First-principles data

When a Tl substitutional on Hg (Tl_Hg) in ZnHgMg2S4 (P3m1, No. 156) (1 in every 4 substituted) is calculated with DFT (PBEsol) (remark: doubtful: the moment doesn't fit the electron count, so bands are partly filled on this k-mesh), the total spin magnetic moment of the cell is 0.556 μB and the max. atomic spin moment m_s is 0.108 μB.
When a Ta substitutional on Ga (Ta_Ga) in cubic gallium(III) antimonide (doped with 12.5% tantalum) is calculated with TPSS (remark: doubtful: the moment doesn't fit the electron count, so bands are partly filled on this k-mesh), the total spin magnetic moment of the cell is 1.719 μB and the max. atomic spin moment m_s is 0.912 μB.
We ran r2SCAN meta-GGA on a neutral missing P atom (V_P) (site 2 of 4) in AlGaB2P4 (Pm, No. 6) (64-site supercell) and found that its total spin magnetic moment of the cell is 1 μB and its max. atomic spin moment m_s is 0.170 μB.
When a neutral missing O atom (V_O) (5-fold site) in RuCa6O8 (I4/mmm, No. 139) (30-site supercell) is calculated with HSE06 hybrid DFT, the total spin magnetic moment of the cell is 4 μB and the max. atomic spin moment m_s is 1.520 μB.
We ran r2SCAN meta-GGA on a neutral missing vanadium atom (Va_V) (site 2 of 2) in MoNbV2Te8 (Pmm2, No. 25) (24-site supercell) (remark: doubtful) and found that its total spin magnetic moment of the cell is 1.776 μB.
We ran r2SCAN meta-GGA on Zn substituting for In in In2Si2O7 (C2/m) (1 in 6) and found that its total spin magnetic moment of the cell is 1 μB and its max. atomic spin moment m_s is 0.133 μB.
When a W substitutional on vanadium (W_V) in scheelite-type scandium orthovanadate (1 in every 8 substituted) is calculated with r2SCAN meta-GGA, the total spin magnetic moment of the cell is 1 μB and the max. atomic spin moment m_s is 0.743 μB.
When a P substitutional on O (P_O) (5-fold site) in ZrMg6O8 (Fm-3m, No. 225) (1 in every 32 substituted) is calculated with DFT (PBEsol), the total spin magnetic moment of the cell is 1 μB and the max. atomic spin moment m_s is 0.477 μB.